DFT results

| compound | space group | case | theory | result |
|---|---|---|---|---|
| CuGeF4 | C2/c | at 9 GPa | HSE06 hybrid DFT | largest spin moment on one atom 0.823 μB |
| double perovskite GeLa$_{2}$MgO$_{6}$ | - | biaxial ε$_{∥}$ = -1%, (0001) plane | HSE06 hybrid DFT | strain normal to the (0001) plane 0.604 % |